First-principles data

Crystal & System & Functional & in-plane ⟨Y2D⟩ [N/m] \\
\hline
AlB3N4 & atomically thin sheet & PET-OMAD-S (machine-learned potential) & 181.2 \\
W3Te2Se4 & atomically thin sheet & Stillinger-Weber (force field) & 109.7 \\
BP & atomically thin sheet & r2SCAN & 143.5 \\
AlGa5Se3S3 & sheet & r2SCAN & 81.88 \\